{"formula": "CdMgTe₂", "sg": "Pmc2₁, orthorhombic", "case": "cadmium interstitial", "xc": "r²SCAN+rVV10 with HSE06 band edges", "remark": "further charges may be stable", "free-to-bound emission linewidth at 300 K (hole capture in charge state 0) [eV]": 0.28}
{"formula": "double perovskite Ba2YSbO6", "sg": "Fm-3m", "case": "La on Ba's site", "xc": "r²SCAN with HSE06 band edges", "free-to-bound emission linewidth at 300 K (hole capture in charge state -1) [eV]": 0.73}